First-principles data

shorted thin-film capacitor of wurtzite-structured GaN(0001) with V-terminated VN(111) as top and bottom electrodes, 8 cation planes thick, rock-salt VN strained to fit the film, single domain, at the interface that the polarization points away from; r²SCAN+rVV10 (remark: not checked against measurements; an interface reacted); surface density of contacts between the film's N and the electrode's V 34.2 per nm²; min. contact length (film N to electrode V) 1.94 Å; mean contact distance between the film's nitrogen and the electrode's vanadium atoms 2.08 Å; surface density of contacts between the film's Ga and the electrode's V 27.7 per nm²; min. contact length (film Ga to electrode V) 2.44 Å; mean contact distance between the film's gallium and the electrode's vanadium atoms 2.77 Å